intermetallic Hf3Mn2Ir(110) (space group P4/mmm), 8.9-Å-thick slab by GAM (remark: doubtful: it includes the strain energy of another functional's geometry) => γ_surf 2.03 J m⁻²